| compound | symmetry | system | functional | remark | result |
|---|---|---|---|---|---|
| a-Ga-Zn-O (cation ratio Ga:Zn = 1:2) | - | O atom (bonded to 1 Ga and 3 Zn at 1.88 to 2.13 Å), quenched, defect-free, sample ID 7 | LAK on r2SCAN geometries | such values missed their lab check; a learned potential made the glass | C_Q (e²qQ/h) of ¹⁷O 3.25 MHz |
| indium monophosphide | F-43m | periodically ordered alloy containing 1 Mg_In per 8 In lattice sites, neutral In7MgP8 supercell, space group F-43m, (111)[11-2] shear, all other stress components relaxed | GGA-PBEsol | - | shear force per unit deformed area at 1.4% shear strain 0.24 GPa; shear force per unit deformed area at 3.5% shear strain 0.59 GPa; shear force per unit deformed area at 7% shear strain 1.14 GPa; shear force per unit deformed area at 10.5% shear strain 1.65 GPa; shear force per unit deformed area at 14% shear strain 2.10 GPa; shear force per unit deformed area at 17.5% shear strain 2.47 GPa |